First-principles data

As substituting for Si at the coincidence interface of Si-terminated NiSi2(111) with N-terminated TiN(111), one solute atom per 0.88 nm², matched at 7:12 surface cells, rotated by 10.9°, TiN strained by -2.8% and -2.8% | RPBE (remark: not checked against measurements; an idealized interface, with no sites tried inside the TiN) | ΔE_seg for the lowest-energy segregation site, bulk NiSi2 substitutional reference (negative = attractive): -0.38 eV
Ru on the Si site at the Σ11 (113)[1-10] symmetric tilt grain boundary in fluorite NiSi2, substituting for Si on the boundary plane, one solute atom per 0.72 nm² | r2SCAN (remark: not checked against measurements) | ΔE_seg from a substitutional site in bulk NiSi2 (negative = attractive): -0.81 eV